First-principles data

crystal & space group & case & method & work function [eV] \\
\hline
cubic Fe2Pd(311) slab & Fd-3m & - & DFT (r2SCAN) & 4.29 \\
Tb5SnTe5 & C2/m & (001) surface & r2SCAN+rVV10 & 4.17 \\
tetragonal HoFe2B2(001) slab & I4/mmm & - & DFT (r2SCAN) & 2.38 \\
tetragonal Sc2GeS(100) slab & I4_1/amd & - & DFT (r2SCAN) & 4.02 \\
tetragonal BaSc2Bi2O(001) slab & P4/mmm & - & r2SCAN+rVV10 & 1.95 \\
tetragonal Hf3Al2(212) slab & P4_2/mnm & - & DFT (r2SCAN) & 4.05 \\
SrY2O2 & I4/mmm & (105) surface & r2SCAN+rVV10 & 2.97 \\
Hf2NbIn & Cmcm & (010) surface & DFT (r2SCAN) & 4.59 \\